At the r²SCAN level, Hf3NiSi3 (C2/m, no. 12) shows a lattice constant a of 9.725 Å, a lattice constant b of 3.804 Å and a lattice constant c of 12.79 Å.